DFT results

wurtzite-derived magnesium germanium nitride | r²SCAN+rVV10, Reuss's bound at 300 K | r2SCAN-calculated K_Reuss at 300 K 159.3 GPa